DFT results

SiO2(101) (α-cristobalite, single SiOH: 4.9 nm⁻²), Zn atom (in CH2Zn; bonded to C, and to O of the surface) of the adsorbed product of the step O-ZnMe* + H → O-Zn(CH2)* + H2 (earlier: ZnMe2 binds at O-H and loses Me as CH4), θ = 0.61 nm⁻²; r²SCAN+rVV10 (remark: the product may have lower forms); d(Zn–C) 1.87 Å; bond length between adsorbate Zn and surface O 1.82 Å; height along the surface normal, measured from the adsorbate-free slab's topmost heavy atom 0.9 Å